Simulation summary

compound & space group & system & method & remark & ⁵⁵Mn quadrupole coupling constant C$_Q$ [MHz] \\
\hline
wurtzite GaN & P63mc & As on N's site next to Mn on Ga's site, charge +1, spin 3/2, about Cs symmetry, nucleus: Mn with 3 N at 1.89 to 1.90 Å and 1 As at 2.28 Å, part of the defect and with the most spin & PBEsol on HSE06 geometries & not checked against measurements & -73.7 \\